We ran r²SCAN on Ti3CoN in Cmcm and found that its ratio of the two largest principal plasma energies (smaller/larger) is 0.59, its flat-surface solar absorptance is 44 %, its visible light transmittance of a film 200 nm thick is 0.00 %, its −ε′/ε″ (555 nm) is 0.00, its reflectance at 555 nm is 51 % and its polarization-dependent reflectance difference (555 nm) is 4 points.

We ran r²SCAN on orthorhombic Y2B3C2 in #65 and found that its ratio of the two largest principal plasma energies (smaller/larger) is 0.83, its flat-surface solar absorptance is 53 %, its visible light transmittance of a film 10 nm thick is 52 %, its −ε′/ε″ (633 nm) is 0.00, its reflectance at 633 nm is 37 % and its polarization-dependent reflectance difference (633 nm) is 19 points.

When monoclinic ordered Hf0.2Ti0.8Te2 in #12 is calculated with r2SCAN+rVV10, the ratio of the two largest principal plasma energies (smaller/larger) is 0.99, the flat-surface solar absorptance is 56 %, the visible light transmittance of a film 10 nm thick is 47 %, the −ε′/ε″ (633 nm) is 0.00, the reflectance at 633 nm is 35 % and the polarization-dependent reflectance difference (633 nm) is 6 points.

We ran r²SCAN on tetragonal Fe3Pd8 in #139 and found that its ratio of the two largest principal plasma energies (smaller/larger) is 1, its flat-surface solar absorptance is 30 %, its visible light transmittance of a film 10 nm thick is 20 %, its −ε′/ε″ (633 nm) is 0.55, its reflectance at 633 nm is 68 % and its polarization-dependent reflectance difference (633 nm) is 1 points.

We ran r²SCAN on tetragonal BaNb4O6 in #123 and found that its ratio of the two largest principal plasma energies (smaller/larger) is 1, its flat-surface solar absorptance is 59 %, its visible light transmittance of a film 10 nm thick is 37 %, its −ε′/ε″ (633 nm) is 0.00, its reflectance at 633 nm is 42 % and its polarization-dependent reflectance difference (633 nm) is 5 points.

When HoAu3Ga7 in R-3c is calculated with r²SCAN, the ratio of the two largest principal plasma energies (smaller/larger) is 1, the flat-surface solar absorptance is 35 %, the visible light transmittance of a film 10 nm thick is 12 %, the −ε′/ε″ (633 nm) is 0.11, the reflectance at 633 nm is 67 % and the polarization-dependent reflectance difference (633 nm) is 6 points.

We ran r²SCAN on orthorhombic LuMnSi in #62 and found that its ratio of the two largest principal plasma energies (smaller/larger) is 0.83, its flat-surface solar absorptance is 49 %, its visible light transmittance of a film 10 nm thick is 28.4 %, its −ε′/ε″ (555 nm) is 0.00, its reflectance at 555 nm is 44 % and its polarization-dependent reflectance difference (555 nm) is 11 points.

We ran r²SCAN on cubic Ho4NiGa12 in #229 and found that its ratio of the two largest principal plasma energies (smaller/larger) is 1, its flat-surface solar absorptance is 32 %, its visible light transmittance of a film 10 nm thick is 13 %, its −ε′/ε″ (300 nm) is 0.53, its reflectance at 300 nm is 56 % and its polarization-dependent reflectance difference (300 nm) is 0 points.

When hexagonal TiNiP2 in #194 is calculated with r²SCAN, the ratio of the two largest principal plasma energies (smaller/larger) is 0.84, the flat-surface solar absorptance is 45 %, the visible light transmittance of a film 200 nm thick is 0.00 %, the −ε′/ε″ (555 nm) is 0.00, the reflectance at 555 nm is 44 % and the polarization-dependent reflectance difference (555 nm) is 8 points.

When orthorhombic TaNi5 in #65 is calculated with r²SCAN, the ratio of the two largest principal plasma energies (smaller/larger) is 0.94, the flat-surface solar absorptance is 38 %, the visible light transmittance of a film 10 nm thick is 15 %, the −ε′/ε″ (633 nm) is 0.01, the reflectance at 633 nm is 59 % and the polarization-dependent reflectance difference (633 nm) is 7 points.

We ran r2SCAN+rVV10 on hexagonal CaNi5 in #191 and found that its ratio of the two largest principal plasma energies (smaller/larger) is 0.87, its flat-surface solar absorptance is 36 %, its visible light transmittance of a film 10 nm thick is 25 %, its −ε′/ε″ (633 nm) is 0.40, its reflectance at 633 nm is 63 % and its polarization-dependent reflectance difference (633 nm) is 1 points.

We ran r²SCAN on Sc4Sb3Se in Cmmm and found that its ratio of the two largest principal plasma energies (smaller/larger) is 1, its flat-surface solar absorptance is 59 %, its visible light transmittance of a film 10 nm thick is 34 %, its −ε′/ε″ (633 nm) is 0.00, its reflectance at 633 nm is 40 % and its polarization-dependent reflectance difference (633 nm) is 1 points.

When rhombohedral Ca2Au10Bi3 in #160 is calculated with r2SCAN+rVV10, the ratio of the two largest principal plasma energies (smaller/larger) is 1, the flat-surface solar absorptance is 43 %, the visible light transmittance of a film 10 nm thick is 17 %, the −ε′/ε″ (1550 nm) is 0.00, the reflectance at 1550 nm is 56 % and the polarization-dependent reflectance difference (1550 nm) is 4 points.

We ran r2SCAN+rVV10 on hexagonal NbCrGe in #189 and found that its ratio of the two largest principal plasma energies (smaller/larger) is 0.69, its flat-surface solar absorptance is 46 %, its visible light transmittance of a film 10 nm thick is 17 %, its −ε′/ε″ (633 nm) is 0.00, its reflectance at 633 nm is 52 % and its polarization-dependent reflectance difference (633 nm) is 7 points.

We ran r²SCAN on orthorhombic La3AlC3 in #51 and found that its ratio of the two largest principal plasma energies (smaller/larger) is 1, its flat-surface solar absorptance is 55 %, its visible light transmittance of a film 10 nm thick is 42 %, its −ε′/ε″ (633 nm) is 0.06, its reflectance at 633 nm is 47 % and its polarization-dependent reflectance difference (633 nm) is 8 points.

We ran r²SCAN on MnPd2 in Pnma and found that its ratio of the two largest principal plasma energies (smaller/larger) is 0.78, its flat-surface solar absorptance is 38 %, its visible light transmittance of a film 10 nm thick is 19 %, its −ε′/ε″ (300 nm) is 0.653, its reflectance at 300 nm is 57 % and its polarization-dependent reflectance difference (300 nm) is 6 points.

When La2Cu2In in P4/mbm is calculated with r²SCAN, the ratio of the two largest principal plasma energies (smaller/larger) is 0.77, the flat-surface solar absorptance is 42 %, the visible light transmittance of a film 10 nm thick is 28 %, the −ε′/ε″ (633 nm) is 0.07, the reflectance at 633 nm is 52 % and the polarization-dependent reflectance difference (633 nm) is 6 points.

When orthorhombic Fe2Co3Al in #65 is calculated with r²SCAN, the ratio of the two largest principal plasma energies (smaller/larger) is 0.93, the flat-surface solar absorptance is 42 %, the visible light transmittance of a film 10 nm thick is 20 %, the −ε′/ε″ (300 nm) is 0.59, the reflectance at 300 nm is 57 % and the polarization-dependent reflectance difference (300 nm) is 1 points.

We ran r²SCAN on tetragonal Sc4IrIn3 in #123 and found that its ratio of the two largest principal plasma energies (smaller/larger) is 1, its flat-surface solar absorptance is 47 %, its visible light transmittance of a film 10 nm thick is 26 %, its −ε′/ε″ (532 nm) is 0.00, its reflectance at 532 nm is 49 % and its polarization-dependent reflectance difference (532 nm) is 7 points.

We ran r²SCAN on hexagonal ordered Hg0.25Cd0.75 in #194 and found that its ratio of the two largest principal plasma energies (smaller/larger) is 1, its flat-surface solar absorptance is 16 %, its visible light transmittance of a film 200 nm thick is 0.00 %, its −ε′/ε″ (555 nm) is 1.00, its reflectance at 555 nm is 76 % and its polarization-dependent reflectance difference (555 nm) is 35 points.

We ran r2SCAN+rVV10 on L21 TbCu2In and found that its ratio of the two largest principal plasma energies (smaller/larger) is 1, its flat-surface solar absorptance is 46 %, its visible light transmittance of a film 10 nm thick is 28 %, its −ε′/ε″ (633 nm) is 0.00, its reflectance at 633 nm is 46 % and its polarization-dependent reflectance difference (633 nm) is 0 points.

We ran r²SCAN on tetragonal Y11Ge10 in #139 and found that its ratio of the two largest principal plasma energies (smaller/larger) is 1, its flat-surface solar absorptance is 51 %, its visible light transmittance of a film 10 nm thick is 24.5 %, its −ε′/ε″ (555 nm) is 0.00, its reflectance at 555 nm is 48 % and its polarization-dependent reflectance difference (555 nm) is 5 points.

We ran r²SCAN on tetragonal La4GeP2 in #122 and found that its ratio of the two largest principal plasma energies (smaller/larger) is 0.77, its flat-surface solar absorptance is 56 %, its visible light transmittance of a film 10 nm thick is 46 %, its −ε′/ε″ (633 nm) is 0.00, its reflectance at 633 nm is 36 % and its polarization-dependent reflectance difference (633 nm) is 5 points.

We ran r²SCAN on TmTaSi in P4/nmm and found that its ratio of the two largest principal plasma energies (smaller/larger) is 1, its flat-surface solar absorptance is 50 %, its visible light transmittance of a film 200 nm thick is 0.00 %, its −ε′/ε″ (555 nm) is 0.00, its reflectance at 555 nm is 47 % and its polarization-dependent reflectance difference (555 nm) is 3 points.